Computed values

| Formula | Case | Theory | Remark | Result |
|---|---|---|---|---|
| cubic rocksalt (B1) ZnO doped with silicon on 2.08% of the cation sites, charge-balanced by vacancies on 2.08% of the cation sites | stress-free, one quasi-random Zn46SiO48 cell | DFT (r2SCAN) | the same calculation in r2SCAN+rVV10 missed its lab check | energy difference from the wurtzite phase, E − E_wurtzite 177.1 meV per formula unit |
| bilayer of BiTeI (I-Bi-Te from the bottom) on BiTeI (Te-Bi-I from the bottom) with its upper layer shifted 1/6 of the cell's long diagonal from AbC CaB stacking | sites lettered from the bottom, anions in capitals, AbC AbC is at 1/3 | r2SCAN+rVV10 | not checked against measurements | energy difference ΔE from the AbC AbC configuration 50.09 meV per unit cell; interlayer gap Δz between the interfacial atomic planes 3.773 Å |
| first transition state in the aqueous cleavage of the Si-H bond of SiH2(CH3)-H (a cluster model of hydrogen-rich SiC or SiCO) by OH⁻ | 3 further explicit waters, etchant at 1 mol/L, associative path; at this point: Si-O forms | ωB97M-V/SMD//B3LYP-D4 | - | Wiberg bond index (WBI) for the Si-H bond to the departing group 0.93; q_IAO(central Si) 0.82 e; IAO charge on the leaving H -0.18 e; Wiberg index of the developing Si···O bond 0.17 |
| gallium mononitride | B–Cd complex (B_Ga–Cd_Ga), charge 0, spin 1/2, about C1 symmetry, nucleus: B with 4 N at 1.61 to 1.67 Å, part of the defect, 1.61 Å from the atom with the most spin | r2SCAN on HSE06 geometries | - | local spin population from Voronoi analysis -0.012 electrons |